Crystal; Symmetry; System; Method; Remark; Result
Hf4 Se6 Te4 Zr1; P3m1; neutral selenium interstitial, 45 atoms/cell; r²SCAN+D3(BJ)-ATM; -; density of states N(E) averaged over approximately EF ± 0.4 eV 0.174 states/eV per atom
BaPt2Zn2; I4/mmm; -; r²SCAN; -; formation enthalpy -0.70 eV/atom
Ag1 In3 S8 Sn2; R3m; bismuth on the tin site (6-fold site), substitution level 1/4; optB88-vdW; doubtful: it includes the strain energy of another functional's geometry; substitutional energy -0.16 eV
GeP; P-3m1; sheet, 1 layer; TASK; -; ionisation energy 5.98 eV
CaMgY2O8; Cm; -; r²SCAN; -; ΔH_mix relative to CaYO4 (Cm) and MgYO4 (Cm) -4.690 meV atom⁻¹
In4NAs2Sb; R3m; neutral Sb-on-In antisite (next to 1 As and 3 N), 32-atom cell, from the pure elements; MACE-MPA-0 (machine-learned potential); -; defect formation energy 0.57 eV
Hg1 Sn1 Te4 Tl2; I-42m; (100) face, film 4.2 angstroms in thickness; optB88-vdW; doubtful: it includes the strain energy of another functional's geometry; E_surf 0.32 J/m^2
Co3 Ge1 Ni1 Si1; Pmn21; (100) face, film 3.7 angstroms in thickness; r²SCAN; -; net spin moment 0.87 μB/atom